Calculated properties

initially bare Cu(111), then modified (added Br: 9.1 per nm²), recoil ejection of Br from the surface, kick along the outward normal to the Br atom, which has 1 Br-Cu bond to the surface and is outermost, 0.66 nm² cell at 0 K, one trajectory after a recoil of 2.922 eV by r2SCAN molecular dynamics => normal translational energy E_n of Br at time 22.33 fs 2.32 eV, normal translational energy E_n of Br at time 42.46 fs 1.70 eV, normal translational energy E_n of Br at time 71.3 fs 1.10 eV, normal translational energy E_n of Br at time 106.13 fs 0.70 eV, normal translational energy E_n of Br at time 147.98 fs 0.46 eV